Calculated properties

Calculations on CaGe2 in I4/mmm, #139 with PBE+D3(BJ) yield a density of states within about 0.2 eV of the Fermi energy of 0.438 states/eV per atom and a Fermi velocity averaged over the Fermi surface of 8.648 10⁵ m/s.

Calculations on NbO4Ru in Cmmm, #65 (+1% (001) biaxial strain) with DFT (PBE) yield a density of states within about 0.2 eV of the Fermi energy of 0.700 states/eV per atom, a DOS spin polarization near EF of -41.12 %, a largest atomic spin magnetic moment of 0.563 μ_B, a ΔE vs. the undeformed cell of 0.816 meV/atom and a mean in-plane stress (negative in compression) of 1.461 GPa.

With DFT (PBE), we obtain for InNSr in P42/mmc, #131 a density of states within about 0.2 eV of the Fermi energy of 0.490 states/eV per atom, a VRH shear modulus G of 30.65 GPa, a VRH-averaged elastic modulus E of 76.48 GPa, a C11 of 112.0 GPa, a C12 of 49.36 GPa and a C13 of 20.65 GPa.

Calculations on NiTi2 in Fm-3m with r2SCAN meta-GGA yield a density of states within about 0.2 eV of the Fermi energy of 1.580 states/eV per atom.

With SCAN, we obtain for beta-MgPd3 in Pm-3m, #221 a density of states within about 0.2 eV of the Fermi energy of 0.887 states/eV per atom.

With r2SCAN+D3(BJ), we obtain for HfSe2SnTe2 in Pm, #6 (+2.4% (100) biaxial strain) a density of states within about 0.2 eV of the Fermi energy of 0.280 states/eV per atom and a mean in-plane stress (negative in compression) of 2.088 GPa.

With DFT (PBE), we obtain for As2In2Mg in R-3m, #166 a density of states within about 0.2 eV of the Fermi energy of 0.111 states/eV per atom, a VRH shear modulus G of 23.41 GPa, a VRH-averaged elastic modulus E of 60.14 GPa, a C11 of 81.22 GPa, a C12 of 28.16 GPa and a C13 of 26.42 GPa.

Calculations on PtSbTe3 in R-3m with LDA (VWN) yield a density of states within about 0.2 eV of the Fermi energy of 0.500 states/eV per atom.

Calculations on GeScGaSe4 in I-4m2 with TPSS yield a density of states within about 0.2 eV of the Fermi energy of 0.257 states/eV per atom.

Calculations on PtNiAl3 in P3m1 with DFT (PBEsol) yield a density of states within about 0.2 eV of the Fermi energy of 0.211 states/eV per atom, a Drude ħω_p (rms average over x, y and z) of 5.355 eV, an intraband plasma energy for polarisation parallel to the basal plane of 5.780 eV, a ħω_p,c of 4.383 eV, a direction-averaged ρλ of 15.69 10⁻¹⁶ Ω m² and a basal-plane ρλ of 13.41 10⁻¹⁶ Ω m².

With AM05, we obtain for AlCuTe2 in Amm2, #38 a density of states within about 0.2 eV of the Fermi energy of 0.229 states/eV per atom and a Fermi velocity averaged over the Fermi surface of 8.887 10⁵ m/s.

With DFT (PBEsol), we obtain for HIV in P63/mmc, #194 (at 8 gigapascals) a density of states within about 0.2 eV of the Fermi energy of 1.027 states/eV per atom, a DOS spin polarization near EF of 100 % and a largest atomic spin magnetic moment of 2.662 μ_B.

Calculations on CrNiSe2 in P-3m1, #164 (uniaxial strain ∥ [1-100]: +1.6%, transverse dimensions constant) with WC yield a density of states within about 0.2 eV of the Fermi energy of 0.613 states/eV per atom, a DOS spin polarization near EF of 54.14 % and a largest atomic spin magnetic moment of 2.858 μ_B.

With DFT (PBE), we obtain for VMoSSe3 in P3m1 a density of states within about 0.2 eV of the Fermi energy of 0.159 states/eV per atom, a DOS spin polarization near EF of -27.91 % and a largest atomic spin magnetic moment of 1.134 μ_B.

With SCAN, we obtain for Hf2N in P42/mnm (at 4 GPa) a density of states within about 0.2 eV of the Fermi energy of 0.404 states/eV per atom.

Calculations on NbHg in Pmma with TPSS yield a density of states within about 0.2 eV of the Fermi energy of 0.849 states/eV per atom and a Fermi velocity averaged over the Fermi surface of 3.256 10⁵ m/s.

Calculations on C2Ge3PbSi4 in R3m, #160 (-1.2% (0001) biaxial strain) with DFT-LDA yield a density of states within about 0.2 eV of the Fermi energy of 0.257 states/eV per atom.

Calculations on BiK2O6Ta in P4/mmm, #123 with DFT (PBE) (remark: doubtful) yield a density of states within about 0.2 eV of the Fermi energy of 0.178 states/eV per atom.

Calculations on Ag3Ni3Sn2 in Pmm2, #25 (+1% (010) biaxial strain) with DFT (PBE) yield a density of states within about 0.2 eV of the Fermi energy of 0.628 states/eV per atom.

Calculations on CoGe3Ni2Si3 in I-4m2, #119 with r2SCAN meta-GGA yield a density of states within about 0.2 eV of the Fermi energy of 0.195 states/eV per atom.

Calculations on FeO6Sr2V in P4/mmm, #123 with DFT (PBE) yield a density of states within about 0.2 eV of the Fermi energy of 0.247 states/eV per atom, a DOS spin polarization near EF of -34.32 % and a largest atomic spin magnetic moment of 3.371 μ_B.

Calculations on S4SnTa in Cmmm, #65 (at 3 gigapascals) with SCAN yield a density of states within about 0.2 eV of the Fermi energy of 0.246 states/eV per atom.

With DFT (PBE), we obtain for a 2D sheet of Re2S5SeTa (-1.2% in-plane uniaxial strain perpendicular to the shortest lattice vector) (remark: doubtful: the average over energy may be far from the value at the Fermi level itself, and can even change the other way) a density of states within about 0.2 eV of the Fermi energy of 0.427 states/eV per atom.

Calculations on ClO2W in P4/mmm, #123 (+1.6% (001) biaxial strain) with r2SCAN meta-GGA (remark: doubtful) yield a density of states within about 0.2 eV of the Fermi energy of 0.314 states/eV per atom.

With PW91, we obtain for CoNi2Cu3Sn2 in Pm (+1.5% uniaxial strain along [100]) a density of states within about 0.2 eV of the Fermi energy of 0.598 states/eV per atom.

With DFT-LDA, we obtain for Ni6SbSe2 in I4mm, #107 a density of states within about 0.2 eV of the Fermi energy of 0.809 states/eV per atom.

With PBE+D3(BJ), we obtain for BrIn2Sb in P-6m2, #187 a density of states within about 0.2 eV of the Fermi energy of 0.444 states/eV per atom.

With DFT (PBEsol), we obtain for a sheet of TaS2 a density of states within about 0.2 eV of the Fermi energy of 0.493 states/eV per atom.

Calculations on N2NbTa in P3m1, #156 with WC yield a density of states within about 0.2 eV of the Fermi energy of 0.252 states/eV per atom and a Fermi velocity averaged over the Fermi surface of 3.218 10⁵ m/s.

Calculations on S3Sn2Te in P3m1, #156 with DFT (PBEsol) yield a density of states within about 0.2 eV of the Fermi energy of 0.250 states/eV per atom.

With DFT-LDA, we obtain for Cr4NbTa in F-43m, #216 (+2% (001) biaxial strain) a density of states within about 0.2 eV of the Fermi energy of 1.029 states/eV per atom.

With DFT (PBEsol), we obtain for BrIn2Ni3P in R3m, #160 (-1% (0001) biaxial strain) a density of states within about 0.2 eV of the Fermi energy of 0.467 states/eV per atom, a ΔE vs. the undeformed cell of 1.742 meV/atom and a mean in-plane stress (negative in compression) of -1.581 GPa.